| Formula | Space group | Case | Theory | Electron affinity [eV] |
|---|---|---|---|---|
| Pb₂Sn₂S₃Se(101̄0) | R3̄m, No. 166 | 4.8 Å thick layer | HISS | 4.0 |